Computed values

| Formula | Symmetry | Case | Method | Remark | Result |
|---|---|---|---|---|---|
| Zn2Pt2La | I4/mmm, No. 139 | - | r²SCAN | - | electronic density of states near the Fermi level (within about 0.4 eV) 0.431 states/eV per atom |
| Th2S2SeH2 | - | Bi_Se in a sheet, sublattice concentration 1/4 | r²SCAN | - | lattice parameter a 4.043 Å; geometric thickness (center to center of the outermost atoms) 7.554 Å; mean dopant–neighbour distance over the 12 closest atoms 3.168 Å; relative change in area per atom 0.492 % |
| GaAl2P3 | P63mc | neutral P vacancy (next to 4 Al), 36-atom cell | HSE06 | - | calculated maximum gap around the Fermi energy 1.289 eV; calculated occupied-unoccupied gap 0.000 eV; total spin moment ms of the cell 1 Bohr magnetons; highest spin magnetic moment among all atomic sites 0.072 Bohr magnetons |
| Cu2HgSiSe4 | Pmn21 | Sb substituting for Hg, 1 in 4 | r2SCAN+SOC | doubtful: it includes the strain energy of another functional's geometry | substitution energy 1.72 eV |
| Mg2CdS2Se | Cmc21 | (010) surface, 10.7 Å film | HSE06 | - | surface formation energy 0.47 J/m2 |
| RhSe2O8 | C2/m, No. 12 | - | r2SCAN+D3(BJ) | - | net spin moment 0.09 μB/atom |
| Co3RbO6 | C2/m, No. 12 | - | WC | doubtful: it includes the strain energy of another functional's geometry | E_form -1.32 eV atom⁻¹ |
| Bi2MgF12 | P-1, No. 2 | O_F (site 4 of 6), sublattice concentration 1/24 | HSE06+D3(BJ) | doubtful: it includes the strain energy of another functional's geometry | substitution energy 3.54 eV |